Calculated properties

Compound	Space group	System	Functional	Remark	Result
Sr2Ca2AsBiO	I4mm	-	r²SCAN	-	median optical excitation energy 4.117 eV
ZrNaPO5	C2/c	+3.6% (001) biaxial strain, out-of-plane dimension fixed	HSE06+BSE	-	median optical excitation energy 8.558 eV
ZnMgGeO4	Cm	-	r²SCAN	-	median optical excitation energy 10.32 eV
KCsGe2Sb2	P3m1	-	LAK	-	median optical excitation energy 3.077 eV
ZrCdSi2O7	C2	-	v2-sregTM	-	median optical excitation energy 10.02 eV
alpha-NaN3	-	-	r²SCAN	-	median optical excitation energy 6.289 eV
AgZn2GaO4	Aem2	-	r²SCAN	-	median optical excitation energy 5.681 eV; energy relative to the ordered I-42m structure 37.11 meV atom⁻¹
B1 CaO	-	-	r²SCAN+rVV10	-	median optical excitation energy 9.564 eV
Te2O2SeS	Pm	+2% (001) biaxial strain, out-of-plane dimension fixed	HSE06+BSE	-	median optical excitation energy 4.101 eV
indium tin fluoride In2SnF6	C2/m	-	PBEsol	doubtful	median optical excitation energy 4.628 eV
Pb2YSbO6	Fm-3m	-	G0W0+BSE	-	median optical excitation energy 4.951 eV
rubidium silver zirconium selenide Rb2Ag2ZrSe4	C222	4 GPa	TASK	-	median optical excitation energy 6.489 eV
Ta3SBr7	Cm	+1.5% axial strain in the [010] direction	r²SCAN+D3(BJ)	-	median optical excitation energy 5.337 eV; strain-induced change in total energy 1.665 meV atom⁻¹; applied uniaxial stress (σ > 0 for tension) 1.450 GPa
cadmium tin magnesium telluride CdSnMg2Te4	I-4	-	r²SCAN	-	median optical excitation energy 4.321 eV
BaSiO3	P212121	-2.4% biaxial strain parallel to (001)	r²SCAN	-	median optical excitation energy 12.08 eV; strain-induced change in total energy 8.843 meV atom⁻¹; direction-averaged in-plane stress σ_ip (positive for tension) -3.479 GPa
Al6NP4As	P3m1	4 GPa	PBEsol	-	median optical excitation energy 4.821 eV
SnGe2Br6	C2/m	-	rSCAN	-	median optical excitation energy 5.234 eV
N	Pa-3	-	HSE06+D3(BJ)	-	median optical excitation energy 14.05 eV
hafnium platinum sulfide Hf2PtS6	R-3	2 GPa	rev-vdW-DF2	-	median optical excitation energy 3.044 eV
SnGe3Se3Te	Amm2	+2% biaxial strain parallel to (100)	TASK	-	median optical excitation energy 2.282 eV
SrSbAsO6	P312	+4.5% shear strain between [1-100] and [0001]	HSE06+BSE	-	median optical excitation energy 9.405 eV
MgCs2IBr3	Immm	1.5 GPa	MGGAC	-	median optical excitation energy 9.906 eV
Mg3BN3	P4/mmm	-1% biaxial strain parallel to (001)	PBEsol	-	median optical excitation energy 6.484 eV; strain-induced change in total energy 2.065 meV atom⁻¹; direction-averaged in-plane stress σ_ip (positive for tension) -3.012 GPa
zirconium palladium indium phosphide Zr2Pd2InP	I-42d	+2.25% (100) biaxial strain, out-of-plane dimension fixed	r²SCAN	-	median optical excitation energy 2.541 eV; strain-induced change in total energy 17.25 meV atom⁻¹; direction-averaged in-plane stress σ_ip (positive for tension) 5.887 GPa
Cu2AlBS4	Fmm2	-	r²SCAN	-	median optical excitation energy 6.447 eV; energy relative to the ordered I-4 structure 37.26 meV atom⁻¹
CuNbO3	P21/c	-	r²SCAN	doubtful: two programs disagree under PBEsol	median optical excitation energy 3.356 eV
Rb2SnCl4I2	I4/mmm	-	revTPSS	-	median optical excitation energy 7.727 eV
calcium tungsten oxide CaWO4	I41/a	+6.75% [110]/[001] shear strain	Hartree-Fock	-	median optical excitation energy 18.94 eV
Zr2PtS6	P-31m	+2% biaxial strain in the (0001) plane	r²SCAN+D3(BJ)	-	median optical excitation energy 3.761 eV; strain-induced change in total energy 6.894 meV atom⁻¹; direction-averaged in-plane stress σ_ip (positive for tension) 2.533 GPa
YNaSSe	R3m	+3% [0001]/[1-100] shear strain	HSE06+BSE	-	median optical excitation energy 5.649 eV
cubic KCdF3	Pm-3m	on the lattice of RbCdF3	PBEsol	-	median optical excitation energy 12.06 eV
AuCN	P6mm	-	rev-vdW-DF2	-	median optical excitation energy 4.176 eV